Computed values

GGA-PBEsol run on tetragonal Ir2CoCr13 (P4/mmm) (remark: doubtful) finished: formation energy = 0.05 eV per atom
PET-OMat-S (machine-learned potential) run on Sr3Al (P4/mmm) finished: formation energy = -0.05 eV per atom
r²SCAN run on orthorhombic CrLuB4 (Cmmm) finished: formation energy = -0.68 eV per atom
optPBE-vdW run on tetragonal Pt5Ni3Si4 (I-42m), I-42m ordered phase, 75% dissimilar pairs finished: formation energy = -0.55 eV per atom